Simulation summary

compound & system & method & remark & minimum segregation energy over all sites, relative to an interstitial site in bulk Mo (negative if bound) [eV] \\
\hline
H located at the Σ5 (001) twist grain boundary of bcc Mo & 1 solute atom per 0.99 nm² & DFT-r2SCAN & this method missed its lab check & -0.91 \\